Calculated properties

We ran r2SCAN with spin–orbit coupling on electron carriers in CaZrN2 [R-3m] (remark: The undoped crystal's own electrons and holes change the coefficient by 10 μV/K or more up to 10¹⁸ per cm³ at 900 K, and the second set's often at heavier doping and lower temperature too. Those values hang on the gap, and on giving electrons and holes the same relaxation time. r2SCAN usually makes a gap too narrow. HSE06 gives these bands a gap of 1.38 eV) and found that its Seebeck coefficient S at T = 600 K and doping concentration 1e+18 cm⁻³ is -563 uV/K, its Seebeck coefficient S at T = 600 K and doping concentration 1e+19 cm⁻³ is -366 uV/K, its Seebeck coefficient S at T = 600 K and doping concentration 1e+20 cm⁻³ is -180 uV/K and its Seebeck coefficient S at T = 600 K and doping concentration 1e+21 cm⁻³ is -55 uV/K.
We ran r2SCAN with spin–orbit coupling on hole carriers in BaSr2(PO4)2 [R-3m] and found that its Seebeck coefficient S at T = 600 K and doping concentration 1e+18 cm⁻³ is 841 uV/K, its Seebeck coefficient S at T = 600 K and doping concentration 1e+19 cm⁻³ is 643 uV/K, its Seebeck coefficient S at T = 600 K and doping concentration 1e+20 cm⁻³ is 444 uV/K and its Seebeck coefficient S at T = 600 K and doping concentration 1e+21 cm⁻³ is 246 uV/K.
When electrons in LiAlTe2 [I-42d] is calculated with HSE06 with spin–orbit coupling, the Seebeck coefficient S at T = 600 K and doping concentration 1e+18 cm⁻³ is -567 uV/K, the Seebeck coefficient S at T = 600 K and doping concentration 1e+19 cm⁻³ is -374 uV/K, the Seebeck coefficient S at T = 600 K and doping concentration 1e+20 cm⁻³ is -208 uV/K and the Seebeck coefficient S at T = 600 K and doping concentration 1e+21 cm⁻³ is -95 uV/K.
We ran HSE06 with spin–orbit coupling on electron carriers in CuZn2GaTe4 [I-42m] and found that its Seebeck coefficient S at T = 600 K and doping concentration 1e+18 cm⁻³ is -508 uV/K, its Seebeck coefficient S at T = 600 K and doping concentration 1e+19 cm⁻³ is -314 uV/K, its Seebeck coefficient S at T = 600 K and doping concentration 1e+20 cm⁻³ is -150 uV/K and its Seebeck coefficient S at T = 600 K and doping concentration 1e+21 cm⁻³ is -64 uV/K.
When holes in NaBa2ReO6 [Fm-3m] is calculated with HSE06 with spin–orbit coupling, the Seebeck coefficient S at T = 600 K and doping concentration 1e+18 cm⁻³ is 837 uV/K, the Seebeck coefficient S at T = 600 K and doping concentration 1e+19 cm⁻³ is 638 uV/K, the Seebeck coefficient S at T = 600 K and doping concentration 1e+20 cm⁻³ is 440 uV/K and the Seebeck coefficient S at T = 600 K and doping concentration 1e+21 cm⁻³ is 242 uV/K.
We ran HSE06 with spin–orbit coupling on electron carriers in Ba4Bi2O [I4mm] and found that its Seebeck coefficient S at T = 600 K and doping concentration 1e+18 cm⁻³ is -393 uV/K, its Seebeck coefficient S at T = 600 K and doping concentration 1e+19 cm⁻³ is -221 uV/K and its Seebeck coefficient S at T = 600 K and doping concentration 1e+20 cm⁻³ is -92 uV/K.
We ran HSE06 with spin–orbit coupling on hole carriers in silicon oxide phosphate [R-3] (remark: The holes are so heavy that they may hop rather than move in bands, which the calculation assumes) and found that its Seebeck coefficient S at T = 600 K and doping concentration 1e+18 cm⁻³ is 783 uV/K, its Seebeck coefficient S at T = 600 K and doping concentration 1e+19 cm⁻³ is 585 uV/K, its Seebeck coefficient S at T = 600 K and doping concentration 1e+20 cm⁻³ is 386 uV/K and its Seebeck coefficient S at T = 600 K and doping concentration 1e+21 cm⁻³ is 185 uV/K.
We ran r2SCAN with spin–orbit coupling on electron carriers in ZrVO4F [C2/m] and found that its Seebeck coefficient S at T = 600 K and doping concentration 1e+18 cm⁻³ is -660 uV/K, its Seebeck coefficient S at T = 600 K and doping concentration 1e+19 cm⁻³ is -461 uV/K, its Seebeck coefficient S at T = 600 K and doping concentration 1e+20 cm⁻³ is -267 uV/K and its Seebeck coefficient S at T = 600 K and doping concentration 1e+21 cm⁻³ is -95 uV/K.
When holes in alpha-Mg3Bi2 [P-3m1] is calculated with HSE06 with spin–orbit coupling, the Seebeck coefficient S at T = 600 K and doping concentration 1e+18 cm⁻³ is -60 uV/K, the Seebeck coefficient S at T = 600 K and doping concentration 1e+19 cm⁻³ is -59 uV/K, the Seebeck coefficient S at T = 600 K and doping concentration 1e+20 cm⁻³ is -47 uV/K and the Seebeck coefficient S at T = 600 K and doping concentration 1e+21 cm⁻³ is 43 uV/K.
We ran r2SCAN with spin–orbit coupling on electrons in Sr4RhTaO8 [Cmmm] and found that its Seebeck coefficient S at T = 600 K and doping concentration 1e+18 cm⁻³ is -572 uV/K, its Seebeck coefficient S at T = 600 K and doping concentration 1e+19 cm⁻³ is -374 uV/K, its Seebeck coefficient S at T = 600 K and doping concentration 1e+20 cm⁻³ is -178 uV/K and its Seebeck coefficient S at T = 600 K and doping concentration 1e+21 cm⁻³ is -60 uV/K.
We ran r2SCAN with spin–orbit coupling on electrons in GaAlO3 [R32] and found that its Seebeck coefficient S at T = 600 K and doping concentration 1e+18 cm⁻³ is -445 uV/K, its Seebeck coefficient S at T = 600 K and doping concentration 1e+19 cm⁻³ is -252 uV/K and its Seebeck coefficient S at T = 600 K and doping concentration 1e+20 cm⁻³ is -92 uV/K.
We ran HSE06 with spin–orbit coupling on hole carriers in Mg2OS [Pmmn] and found that its Seebeck coefficient S at T = 600 K and doping concentration 1e+18 cm⁻³ is 673 uV/K, its Seebeck coefficient S at T = 600 K and doping concentration 1e+19 cm⁻³ is 474 uV/K, its Seebeck coefficient S at T = 600 K and doping concentration 1e+20 cm⁻³ is 276 uV/K and its Seebeck coefficient S at T = 600 K and doping concentration 1e+21 cm⁻³ is 88 uV/K.
We ran HSE06 with spin–orbit coupling on electron carriers in Sr3TeSe2 [P-3m1] and found that its Seebeck coefficient S at T = 600 K and doping concentration 1e+18 cm⁻³ is -574 uV/K, its Seebeck coefficient S at T = 600 K and doping concentration 1e+19 cm⁻³ is -376 uV/K, its Seebeck coefficient S at T = 600 K and doping concentration 1e+20 cm⁻³ is -188 uV/K and its Seebeck coefficient S at T = 600 K and doping concentration 1e+21 cm⁻³ is -57 uV/K.
When electrons in HgSbAs [R3m] is calculated with r2SCAN with spin–orbit coupling (remark: The undoped crystal's own electrons and holes change the coefficient by 10 μV/K or more up to 10²¹ per cm³ at 300 K, up to 10²¹ at 600 K and up to 10²¹ at 900 K, and the second set's often at heavier doping and lower temperature too. Those values hang on the overlap, and on giving electrons and holes the same relaxation time. r2SCAN can close a real gap. HSE06 gives these bands no gap), the Seebeck coefficient S at T = 600 K and doping concentration 1e+18 cm⁻³ is -36 uV/K, the Seebeck coefficient S at T = 600 K and doping concentration 1e+19 cm⁻³ is -36 uV/K, the Seebeck coefficient S at T = 600 K and doping concentration 1e+20 cm⁻³ is -37 uV/K and the Seebeck coefficient S at T = 600 K and doping concentration 1e+21 cm⁻³ is -40 uV/K.
We ran HSE06 with spin–orbit coupling on hole carriers in fluoro-tremolite Ca2Mg5Si8O22F2 and found that its Seebeck coefficient S at T = 600 K and doping concentration 1e+18 cm⁻³ is 739 uV/K, its Seebeck coefficient S at T = 600 K and doping concentration 1e+19 cm⁻³ is 541 uV/K, its Seebeck coefficient S at T = 600 K and doping concentration 1e+20 cm⁻³ is 342 uV/K and its Seebeck coefficient S at T = 600 K and doping concentration 1e+21 cm⁻³ is 143 uV/K.
When electron carriers in SrMg2O3 [Immm] is calculated with r2SCAN with spin–orbit coupling, the Seebeck coefficient S at T = 600 K and doping concentration 1e+18 cm⁻³ is -479 uV/K, the Seebeck coefficient S at T = 600 K and doping concentration 1e+19 cm⁻³ is -285 uV/K, the Seebeck coefficient S at T = 600 K and doping concentration 1e+20 cm⁻³ is -122 uV/K and the Seebeck coefficient S at T = 600 K and doping concentration 1e+21 cm⁻³ is -51 uV/K.